Formula & Symmetry & Case & Method & Result \\
\hline
Ti₂ZrHfO₈ & Pm & neutral interstitial H, 24 atoms per supercell & GGA-PBEsol & calculated maximum gap around the Fermi energy 2.972 eV; calculated electronic gap between occupied and empty levels 0.000 eV \\
(110)-oriented B2 AlNi surface & - & film thickness 14.2 Å & DFT-LDA & density of states N(E) averaged over approximately EF ± 0.2 eV 0.497 states/eV per atom \\